First-principles data

Calculations on Sc5O5N (space group #12) with phonons alone in r2SCAN, at 300 K yield an electron λ_mfp (300 K, r2SCAN) of 8.6 nm. Calculations on Th5As4Se (space group #71) with phonons alone in r2SCAN, at 300 K yield an electron λ_mfp (300 K, r2SCAN) of 7.5 nm. Calculations on Fe3C-type Pd3Si with phonons alone in r2SCAN, at 300 K yield an electron λ_mfp (300 K, r2SCAN) of 14.4 nm. With phonons alone in r2SCAN, at 300 K, we obtain for merenskyite (palladium ditelluride) an electron λ_mfp (300 K, r2SCAN) of 6.9 nm. With phonons alone in r2SCAN, at 300 K, we obtain for Hf2CBi (space group #194) an electron λ_mfp (300 K, r2SCAN) of 6.9 nm. Calculations on Al5Si (space group #123) with phonons alone in r2SCAN, at 300 K yield an electron λ_mfp (300 K, r2SCAN) of 13.7 nm. Calculations on PdCu8 (space group #139) with phonons alone in r2SCAN, at 300 K yield an electron λ_mfp (300 K, r2SCAN) of 40.6 nm. With phonons alone in r2SCAN, at 300 K, we obtain for Zr4Zn2O (space group #12) an electron λ_mfp (300 K, r2SCAN) of 1.8 nm. With phonons alone in r2SCAN, at 300 K, we obtain for Ni3PdSi4 (space group #6) an electron λ_mfp (300 K, r2SCAN) of 11.6 nm. With phonons alone in r2SCAN, at 300 K, we obtain for mitrofanovite Pt3Te4 (space group R-3m) an electron λ_mfp (300 K, r2SCAN) of 12.0 nm. Calculations on NaBa4Cd3 (space group #123) with phonons alone in r2SCAN, at 300 K yield an electron λ_mfp (300 K, r2SCAN) of 4.7 nm. Calculations on CaZrSb (space group P4/nmm) with phonons alone in r2SCAN, at 300 K yield an electron λ_mfp (300 K, r2SCAN) of 18.4 nm. With phonons alone in r2SCAN, at 300 K, we obtain for HfTi2O (space group #65) an electron λ_mfp (300 K, r2SCAN) of 7.0 nm. Calculations on HfZrO (space group #14) with phonons alone in r2SCAN, at 300 K yield an electron λ_mfp (300 K, r2SCAN) of 7.3 nm. With phonons alone in r2SCAN, at 300 K, we obtain for LuMg2 (space group #227) an electron λ_mfp (300 K, r2SCAN) of 6.4 nm. Calculations on Ti2Nb2C3 (space group #12) with phonons alone in r2SCAN, at 300 K yield an electron λ_mfp (300 K, r2SCAN) of 7.7 nm. Calculations on BaLa3Se4 (space group #166) with phonons alone in r2SCAN, at 300 K yield an electron λ_mfp (300 K, r2SCAN) of 5.9 nm. Calculations on Sc2OsIr (space group Fm-3m) with phonons alone in r2SCAN, at 300 K yield an electron λ_mfp (300 K, r2SCAN) of 28.1 nm. With phonons alone in r2SCAN, at 300 K, we obtain for LaAu2Al3 (space group #191) an electron λ_mfp (300 K, r2SCAN) of 15.1 nm. Calculations on Pr2Cu2Sn3 (space group #63) with phonons alone in r2SCAN, at 300 K yield an electron λ_mfp (300 K, r2SCAN) of 9.4 nm. Calculations on Ba3Sn2N2 (space group #11) with phonons alone in r2SCAN, at 300 K yield an electron λ_mfp (300 K, r2SCAN) of 11.0 nm. With phonons alone in r2SCAN, at 300 K, we obtain for ordered Hf0.8Zr0.2N (space group #87) an electron λ_mfp (300 K, r2SCAN) of 4.6 nm. Calculations on Zr5Sb3N (space group #193) with phonons alone in r2SCAN, at 300 K yield an electron λ_mfp (300 K, r2SCAN) of 1.9 nm.